DFT results

Q: What does HSE06 give for the Ga vacancy-H complex in the near-interface region of Al2SiO5 on (0001) GaN (3.5 Å into the GaN from interface 1, the Ga face, (0001), of GaN against Al2SiO5) (remark: one site in one model; the defect moves or rebonds away from this site; includes a wider rearrangement of the stack; an unsure charge correction; this method missed its lab check)?
A: The E_t − E_v (+4/+3), GaN is 0.65 eV, the E_t − E_v (+3/+2), GaN is 1.65 eV and the E_t − E_v (+3/-1), GaN is 1.65 eV.

Q: What does HISS give for a Ga-site vacancy close to the interface of SiO2 on the polar GaN faces (5.9 Å into the GaN from interface 1, the Ga face, (0001), of GaN against SiO2, at a site bonded to 4 N) (remark: one site in one model; a metastable level in HSE06; a broken-symmetry spin state; the same calculation in HSE06 missed its lab check)?
A: The E_t − E_v (+1/0), GaN is 1.29 eV.

Q: What does r2SCAN give for a Ga vacancy near the interface of pseudomorphic Al0.25Ga0.75N on GaN(0001) (1.6 Å into the Al0.25Ga0.75N from interface 1, the Ga face, (0001), of GaN against Al0.25Ga0.75N, at a site bonded to 4 N) (remark: one site in one model; the same calculation in HSE06 missed its lab check)?
A: The E_t − E_v (0/-1), GaN is 0.92 eV, the E_t − E_v (-1/-2), GaN is 1.28 eV and the E_t − E_v (-2/-3), GaN is 1.74 eV.

Q: What does r2SCAN give for the C_N substitutional defect near the Al2O3/GaN(0001) interface (6.1 Å into the GaN from interface 2, the N face, (000-1), of GaN against Al2O3) (remark: one site in one model; one charge is only metastable; the same calculation in HSE06 missed its lab check)?
A: The E_t − E_v (+1/0), GaN is -0.17 eV.

Task: estimate the TASK result for a Ga vacancy near the interface of HfO2 on GaN(0001) (0.9 Å into the GaN from interface 1, the Ga face, (0001), of GaN against HfO2, at a site bonded to 3 N + 1 O) (remark: one site in one model; a metastable level in HSE06; includes a wider rearrangement of the stack; the same calculation in HSE06 missed its lab check).
Answer: E_t − E_v (0/-1), GaN 0.46 eV

Q: What does HISS give for interstitial H near the Si3N4/GaN interfaces on both polar faces (5.0 Å into the amorphous Si3N4 from interface 1, the Ga face, (0001), of GaN against Si3N4, bonded to 1 N at charge +1, bonded to 1 Si at charge -1) (remark: one site in one model; a metastable level in HSE06; the same calculation in HSE06 missed its lab check)?
A: The E_t − E_v (0/-1), GaN is 1.77 eV.

Task: estimate the TASK result for near-interface Ga vacancy in a pseudomorphic Al0.5Ga0.5N/GaN(0001) heterostructure (3.5 Å into the Al0.5Ga0.5N from interface 2, the N face, (000-1), of GaN against Al0.5Ga0.5N, at a site bonded to 4 N) (remark: one site in one model; one charge is only metastable; a broken-symmetry spin state; the same calculation in HSE06 missed its lab check).
Answer: E_t − E_v (+1/0), GaN -0.17 eV